TaCo in Pm-3m, -3% biaxial strain in the (001) plane, other dimensions held / PBEsol (remark: not the ground state) / mean distance to the nearest neighbour 2.578 Å / shortest distance from Ta to its first shell of neighbours 2.578 Å / longest distance from Ta to its first shell of neighbours 2.578 Å
Al5 As2 B1 N1 P3 in Pm, (100)-plane biaxial strain: +2%, cell clamped out of plane / HSE06 / mean distance to the nearest neighbour 2.144 Å / shortest distance from N to its first shell of neighbours 1.567 Å / longest distance from N to its first shell of neighbours 1.567 Å
Hg4 Se1 Te4 Zn1 in R3m, in the Cd₄ZnSeTe₄ lattice / r2SCAN / mean distance to the nearest neighbour 2.727 Å / mean distance from the Hg site to its 4 nearest neighbours 2.786 Å
As2 Ga1 In3 Sb2 in Pmm2, under uniaxial strain of +1% in the [010] direction, other dimensions fixed / r2SCAN / mean distance to the nearest neighbour 2.664 Å / shortest distance from As to its first shell of neighbours 2.562 Å / longest distance from As to its first shell of neighbours 2.685 Å
Hg3 Mg1 S1 Te3 in R3m, in the MgCd₃STe₃ lattice / r2SCAN / mean distance to the nearest neighbour 2.713 Å / mean distance from the Hg site to its 4 nearest neighbours 2.758 Å
F1 Lu1 S1 in R3̄m, shear strain of +3.38% between the [0001] and [112̄0] directions / r2SCAN / mean distance to the nearest neighbour 2.477 Å / shortest distance from S to its first shell of neighbours 2.669 Å / longest distance from S to its first shell of neighbours 2.703 Å
Ga1 La1 O4 Sr1 in I4mm, in the SrLaAlO₄ lattice / r2SCAN / mean distance to the nearest neighbour 2.089 Å / mean distance from the Ga site to its 6 nearest neighbours 1.958 Å
Gd1 I3, freestanding sheet / PBEsol / mean distance to the nearest neighbour 3.100 Å / height between the outermost atoms 4.715 Å / lattice constant a 4.160 Å / lattice constant b 9.746 Å / mean distance from the Gd site to its 8 nearest neighbours 3.176 Å